{"compound": "interstitial Ca impurity in a-Si:H with hydrogen concentration of 10 at.%", "system": "total charge +2, sample mean over the set of cells", "method": "r2SCAN", "remark": "a learned potential made the glass", "net spin moment (at the start of migration) [μB]": 0.0, "distance from Ca to its nearest atom (at the start of migration) [Å]": 2.34, "strain energy of the glass (at the start of migration) [eV]": -0.24}
{"compound": "amorphous oxide of In and Ga in the atomic ratio 2:1", "system": "O atom (neighbours Ga at 2.00 Å (which has 5 O), In at 2.03 Å (5 O), In at 2.22 Å (6 O); 2.71 Å from the defect) at an O vacancy (charge 0; the missing O was bonded to 2 In and 1 Ga; nearest metals In at 1.7 Å, Ga at 1.9 Å, In at 2.4 Å, In at 3.4 Å and In at 3.4 Å), 1 eV smearing, energy calibration from the experimental ZnO peak position", "method": "r2SCAN with half a core hole", "remark": "not checked against measurements; a learned potential made the glass; it may ionize in a larger cell", "peak cross-section of the O K-edge absorption (1st of 3 peaks) [Mb]": 0.83, "peak cross-section of the O K-edge absorption (2nd of 3 peaks) [Mb]": 1.04, "peak cross-section of the O K-edge absorption (3rd of 3 peaks) [Mb]": 0.33}
{"compound": "h-BN", "space_group": "P63/mmc", "system": "O on N's site next to Si on B's site, at the measured lattice, charge -1, spin 1/2, about C1 symmetry, nucleus: B with 3 N at 1.43 to 1.46 Å, 2.98 Å from the atom with the most spin", "method": "HSE06", "remark": "this charge is never the stable one; in a test radical the isotropic part was over 25% off the all-electron value", "isotropic ¹¹B hyperfine coupling a [MHz]": 0.91, "axial ¹¹B hyperfine coupling b (A∥ = a + 2b) [MHz]": 2.09}
{"compound": "Al(CH3)* on Al-terminated Al3Ta(110) precovered with 17.2 Al*/nm²", "system": "surface cell area 1.4 nm²", "method": "rev-vdW-DF2", "shortest bond from adsorbate Al to surface Al [Å]": 2.72, "Al-C bond length within the adsorbate [Å]": 1.98, "C-H bond length within the adsorbate [Å]": 1.10}
{"compound": "a Si dangling bond (backed by two Si and one O) near the interface of HfSiO4 on Si(001)", "system": "0.7 Å into the Si from interface 1, the upper (001) face of Si against HfSiO4, total charge 0, reaction: Si• + H2O → Si-OH + H", "method": "r2SCAN", "remark": "one path at one site in one model; the released atom ends up bonded, not free; more than one step, with one saddle converged; not checked against measurements", "energy of the transition state relative to the neutral dangling bond alone and H2O in the gas [eV]": 0.22}
{"compound": "the reaction Co(Me-amd)2* → Co(Me-amd)* + Me-amd* on Co/Si-terminated CoSi(100) precovered with 14.1 Si per nm²", "system": "1.56 nm² cell, Me-amd: N,N'-dimethylacetamidinate", "method": "harmonic transition-state theory on rev-vdW-DF2", "remark": "this method missed its lab check on clean surfaces' barriers; the surface itself rearranges; the barrier may be far too high, as the path may not begin at the reactant's lowest pose; the saddle is mainly another motion than the bond's breaking; may be too fast, as any rise to the separated fragments isn't counted; DFT didn't follow the whole path", "log10 of the forward rate constant in s⁻¹ (200 °C)": -0.6, "log10 of the forward rate constant in s⁻¹ (300 °C)": 1.4, "log10 of the forward rate constant in s⁻¹ (400 °C)": 2.9}
{"compound": "ordered Hf0.5Zr0.5O2", "space_group": "#7", "system": "W–Sc defect pair (W_Hf–Sc_Hf), polar orthorhombic phase, Hf and Zr in alternate (001) planes, charge 0, spin 1/2, about C1 symmetry, nucleus: Zr with 7 O at 2.03 to 2.25 Å, 3.47 Å from the atom with the most spin", "method": "PBEsol on HSE06 geometries", "remark": "hardly checked against measurements for such a metal; the isotropic part is numerically unsure by about 3 MHz; the isotropic part lacks core polarization", "isotropic ⁹¹Zr hyperfine coupling a [MHz]": -13.3}
{"compound": "zinc-blende BP", "space_group": "F-43m", "system": "Sr on B's site", "method": "HSE06", "remark": "not converged with the cell's size; not checked against measurements", "transition level above valence band (+1/0) [eV]": 0.47, "transition level below conduction band (+1/0) [eV]": 1.49, "transition level above valence band (0/-1) [eV]": 1.07, "transition level below conduction band (0/-1) [eV]": 0.89}
{"compound": "alpha-quartz SiO2", "space_group": "#154", "system": "H–F defect pair (H_i–F_O), spin state with total moment 1 μB for defect charge -1 and 0 μB for defect charge -2", "method": "DD-r2SCAN", "remark": "it has rearranged away from the named sites; one charge is never the lowest (negative U); the pair isn't bound at some charges; such values missed their lab check", "relaxation energy (charge -1, from the geometry of charge -2) [eV]": 1.93, "relaxation energy (charge -2, from the geometry of charge -1) [eV]": 2.25}
{"compound": "reaction MoH2Cp2* → MoHCp2* + H* on Si-terminated tetragonal MoSi2(112) precovered with 6.1 Cl per nm²", "system": "surface cell area 1.65 nm²", "method": "harmonic transition-state theory on RPBE//rev-vdW-DF2", "remark": "the surface itself rearranges; includes a transfer of charge that depends on the cell, and is probably overstated; the layer rearranges into a higher form than its reference, and a lower one may exist; the search may have missed a lower arrangement of the layer; may include a further rebuilding of the surface; getting through the layer probably has a higher barrier; may be too fast, as any rise to the separated fragments isn't counted", "log10 of the forward rate constant in s⁻¹ (200 °C)": -11.5, "log10 of the forward rate constant in s⁻¹ (300 °C)": -7.5, "log10 of the forward rate constant in s⁻¹ (400 °C)": -4.6}
{"compound": "amorphous oxide of In and Zn in the atomic ratio 1:1", "system": "H atom (of a hydroxyl; nearest O at 0.980 and 1.82 Å; its O has Zn at 1.93 Å (which has 4 O), Zn at 1.94 Å (4 O)) at interstitial H (charge -1; as a hydroxyl; nearest metals Zn at 2.5 Å, Zn at 2.6 Å, Zn at 2.7 Å, In at 2.9 Å and Zn at 3.2 Å)", "method": "LAK on r2SCAN geometries", "remark": "such values missed their lab check, which had only other elements; a learned potential made the glass; it may ionize in a larger cell; metals trap two of the electrons, and in HSE06 such forms are almost never as stable as charge +1", "quadrupole coupling C_Q of ²H [MHz]": 0.243, "field-gradient asymmetry η": 0.08}
{"compound": "dissociation of adsorbed AlH(CH3)2 into Al(CH3)2* and H* on the Al/Ni-terminated (110) surface of NiAl at a Cp precoverage of 2.4 nm⁻²", "system": "surface cell area 1.64 nm²", "method": "RPBE//rev-vdW-DF2", "remark": "this method puts whole depositions too far uphill; the layer rearranges into a higher form than its reference, and a lower one may exist; the search may have missed a lower arrangement of the layer", "reaction energy (each species adsorbed separately) [eV]": -0.02}
{"compound": "the gas-phase dissociative ionization e⁻ + TaF5(PH3) → TaF5⁺ + PH3 + 2 e⁻", "method": "CCSD(T)//ωB97X-D3(BJ)", "remark": "not checked against measurements", "thermochemical threshold energy at 0 K [eV]": 14.02}
{"compound": "amorphous 1:1:2 indium-gallium-zinc oxide", "system": "H atom (neighbours Zn at 1.76 Å (which has 4 O), Zn at 1.77 Å (4 O); nearest O at 2.50 and 2.52 Å) at interstitial H (charge -1; as H on metal; nearest metals Zn at 1.8 Å, Zn at 1.8 Å, Zn at 2.5 Å, Zn at 2.7 Å and In at 3.0 Å)", "method": "r2SCAN", "remark": "such values missed their lab check, which had only other elements; a learned potential made the glass; usually not the lowest form at this charge", "quadrupole coupling C_Q of ²H [MHz]": -0.031, "field-gradient asymmetry η": 0.77}
{"compound": "Ruddlesden-Popper Ba4Hf3O10", "system": "(001) film at -2% biaxial strain, space group Cmce, the ideal Ruddlesden-Popper cell's axes a ≤ b", "method": "PBEsol", "remark": "the same calculation in PBEsol on the r2SCAN+rVV10 structure missed its lab check", "optical permittivity along a": 4.60, "optical permittivity along b": 4.60, "optical permittivity along c": 4.63}
{"compound": "β-phase ZrF4(100) with a single added ZrF4 unit", "system": "reaction Zr(OCH3)2* + F* + CH3OH(g) → Zr(OCH3)3* + HF(g) at the added Zr atom (originally bonded to 6 F), 1.54 nm² surface cell", "method": "RPBE//r2SCAN+rVV10", "remark": "not checked against measurements", "reaction energy of the ligand's uptake [eV]": 0.11}
{"compound": "Ta(NH2)Cp(CO)2 adsorbed on N-terminated ε-TaN(10-11)", "method": "rev-vdW-DF2", "remark": "this method missed its lab check", "formation energy (against Ta(s), CH4(g), H2O(g), NH3(g) and H2(g)) [eV]": 3.69}
{"compound": "Ge(111), with one H on each top Ge atom", "system": "etch step (*Ge)Ge(OH)3 + H2O(g) → *GeH + Ge(OH)4(g) (H2O breaking the last Ge-Ge back bond), 1.25 nm² cell", "method": "r2SCAN+rVV10", "zero-point correction to the activation barrier (from the adsorbed state) [eV]": -0.06, "zero-point correction to the transition-state energy (relative to the separated reactants) [eV]": 0.05, "zero-point correction to the adsorption energy before reaction [eV]": 0.11, "zero-point correction to the reaction energy (from the separated reactants to the separated products) [eV]": -0.02}
{"compound": "clean β-Ga2O3(010) surface", "system": "surface O atom (bonded to Ga, and to Ta of the adsorbate; 1.0 Å above the adsorbate-free surface's top heavy atom) beside reacted TaCl5 (split into Cl4Ta (on Ga and O) and Cl (on Ga)), surface coverage 0.73 nm⁻²", "method": "r2SCAN+rVV10", "remark": "the surface is metastable, as it has a lower form; other products may be lower", "bond length O-Ga [Å]": 1.86, "bond length O-Ta (to the adsorbate) [Å]": 1.83}
{"compound": "amorphous La2Si2O7", "system": "one H2O molecule, at one cell's bottleneck, in a ring of 2 La, 3 Si and 5 O atoms, centred 1.6 Å from the nearest atom of the undisturbed glass, closest contact H to O 1.39 Å", "method": "transition-state theory on r2SCAN+rVV10", "remark": "not checked against measurements; a learned potential made the glass; bonds of the glass change; may hold only below about 10^-4 Pa; for the intact gas, which may also react with the glass; a lower path may be missing; uncertain by an order of magnitude or more; a real film may be far more permeable", "log10 of the permeability in mol/(m s Pa) (that cell's, dilute gas, 25 °C)": -33.7}
{"compound": "3C-SiC (F-43m) with Cd on 3.12% of the Si sites (1.5×10²¹ cm⁻³)", "system": "periodic array of neutral dopants, at the undoped r2SCAN lattice, no spin-orbit coupling", "method": "TASK on r2SCAN geometries", "remark": "not checked against measurements; the valence band edge is ill-defined", "theoretical mean energy of the second-lowest minority-spin impurity band in the gap (above the valence band edge) [eV]": 0.72, "theoretical bottom of the second-lowest minority-spin impurity band in the gap (above the valence band edge) [eV]": 0.63, "theoretical top of the second-lowest minority-spin impurity band in the gap (above the valence band edge) [eV]": 0.83, "filling of the second-lowest minority-spin impurity band in the gap [%]": 4, "share on Cd of the second-lowest minority-spin impurity band in the gap [%]": 18, "share on Cd's neighbors of the second-lowest minority-spin impurity band in the gap [%]": 38}
{"compound": "bare Pt(111) surface", "system": "ordered monolayer of the phosphonic acid C10H6F17O3P (R-PO(OH)2 → RPO3* + H2, R = 1H,1H,2H,2H-perfluorodecyl), 3 molecules/nm², 1 per cell", "method": "BEEF-vdW on rev-vdW-DF2 geometries", "remark": "this kind of calculation missed its lab check; such changes were mostly too negative", "change in work function on coating [eV]": 0.79}
{"compound": "theta-Al2O3", "space_group": "#12", "system": "F–F defect pair (F_O–F_O), most stable geometry for each charge state", "method": "HSE06", "remark": "the supercell may bias an open shell's anisotropy; not checked against measurements", "lowest principal value of the elastic dipole (positive if it expands the crystal) (charge -1, Fermi level at the valence band top) [eV]": 2.4, "middle principal value of the elastic dipole (positive if it expands the crystal) (charge -1, Fermi level at the valence band top) [eV]": 9.9, "highest principal value of the elastic dipole (positive if it expands the crystal) (charge -1, Fermi level at the valence band top) [eV]": 23.6}
{"compound": "β-Si3N4(0001) at surface densities of 6.0 Cl nm⁻² and 6.0 NH nm⁻²", "system": "etch step (*N)2(*NH)SiCl + HF(g) + HF(g) → (*N)2SiClF + *NH2 + HF(g) (HF breaking the Si-N back bond (to *NH), with a second HF as the proton's relay), 1.50 nm² surface cell", "method": "transition-state theory on HSE06-D3(BJ)//r2SCAN+rVV10 with a CCSD(T) cluster correction", "remark": "r2SCAN+rVV10 missed its lab check on barriers; a higher saddle may lie on the way; the path runs on past a lower adduct; the products lie above the transition state; this method's largest rise lies between other states", "log10 of the rate constant of crossing the barrier in s⁻¹ (from the adsorbed state, 25 °C)": -18.8, "log10 of the rate constant of crossing the barrier in s⁻¹ (from the adsorbed state, 250 °C)": -5.7, "log10 of the rate constant of crossing the barrier in s⁻¹ (from the adsorbed state, 600 °C)": 1.2}
{"compound": "gas-phase reaction Mo(OH)Cl4 + H2O → Mo(OH)2Cl3 + HCl", "method": "ωB97M-V//ωB97X-D3(BJ)", "remark": "this method missed its lab check on transition metals' reaction enthalpies", "reaction enthalpy at 298 K [kJ/mol]": -10.6, "Gibbs energy of reaction at 100 °C and 1 bar [kJ/mol]": -7.4, "Gibbs energy of reaction at 200 °C and 1 bar [kJ/mol]": -6.9, "Gibbs energy of reaction at 300 °C and 1 bar [kJ/mol]": -6.5, "Gibbs energy of reaction at 400 °C and 1 bar [kJ/mol]": -6.2}
{"compound": "amorphous InGaZnO4 with 6.9 OH per nm²", "system": "C atom (bonded to H and 2 C; C-C 1.41 to 1.42 Å) of intact adsorbed Pt(MeCp)Me3, coverage 0.86 per nm²", "method": "r2SCAN ΔSCF on r2SCAN+rVV10 geometries", "remark": "its lab check passed, but had no case like this; one small patch, and a learned potential made the glass; the surface is metastable, as it has a lower form; partly dissociated, with a bond stretched by over 18%; a bond of the surface opens", "core-level C 1s binding energy (from the vacuum level of the adsorbate-free surface, calibrated to one measured line) [eV]": 288.88}
{"compound": "WOCl4 adsorbed on (112)-oriented, Si-terminated tetragonal WSi2 after prior adsorption of 5.6 I atoms/nm²", "system": "surface cell area 1.24 nm²", "method": "RPBE//rev-vdW-DF2", "remark": "the same calculation in rev-vdW-DF2 missed its lab check on clean surfaces; the surface itself rearranges; the layer rearranges into a higher form than its reference, and a lower one may exist; the layer has a lower arrangement that the search missed; may include a further rebuilding of the surface", "adsorption energy (negative if bound) [eV]": 1.26}
{"compound": "diamond cubic Si", "space_group": "Fd-3m", "system": "Au on Si's site next to Se on Si's site, net spin 2 μB at charge +1 and 1 μB at charge 0", "method": "r2SCAN", "remark": "the spin is unsure; the carrier changes its orbital on the way; from an extrapolated curve; such barriers missed their lab check, and real ones can be far lower", "classical capture barrier from the configuration-coordinate curves (electron capture at charge +1) [eV]": 0.20, "classical capture barrier from the configuration-coordinate curves (hole capture at charge 0) [eV]": 0.06}
{"compound": "bare Ir(111) surface", "system": "ordered monolayer of the alcohol C4H10O (R-OH → RO* + ½ H2, R = butyl)", "method": "BEEF-vdW on rev-vdW-DF2 geometries", "remark": "not checked against measurements; a thicker slab probably binds a little more strongly; a small difference, which magnifies errors", "reaction energy per added molecule (on going from 3.93 to 4.49 per nm², negative if favourable) [eV]": 0.1, "reaction energy per added molecule (on going from 4.49 to 5.24 per nm², negative if favourable) [eV]": 0.0}
{"compound": "RuCl2(CO)3 adsorbed on Al-terminated RuAl(100) precovered with 5.6 CH3 per nm²", "system": "1.07 nm² cell", "method": "optB88-vdW//rev-vdW-DF2", "remark": "the same calculation in rev-vdW-DF2 missed its lab check on clean surfaces; the layer rearranges into a higher form than its reference, and a lower one may exist", "adsorption energy (negative if bound) [eV]": -2.93}
{"compound": "gas-phase reaction Ta(NH2)Br4 + NH3 → Ta(NH2)2Br3 + HBr", "method": "transition-state theory with Eckart tunneling on ωB97M-V//ωB97X-D3(BJ)", "remark": "this method missed its lab check on rates", "log10 of the reaction probability per collision (100 °C, high-pressure limit)": -9.0, "log10 of the reaction probability per collision (200 °C, high-pressure limit)": -8.0, "log10 of the reaction probability per collision (300 °C, high-pressure limit)": -7.4, "log10 of the reaction probability per collision (400 °C, high-pressure limit)": -7.0}
{"compound": "a-SiC:H with 42 at.% H (modeled as Si40C44H60)", "system": "reaction Si-C + H2S → Si-SH + H-C of one molecule with one Si-C bond, for one 1.9 Å bond chosen for a low-energy transition state, attacked Si bonded to 4 C, leaving C bonded to 4 Si at 86°, 121° and 122° to that bond", "method": "r2SCAN on r2SCAN+rVV10 geometries", "remark": "barely checked against measurements; the glass is a bond-switching model; probably about 0.2 eV too low, to judge by coupled cluster on molecules", "transition-state energy (relative to the free gas and the empty glass) [eV]": 1.71, "activation barrier (from the molecule's lowest state beside the bond) [eV]": 1.04}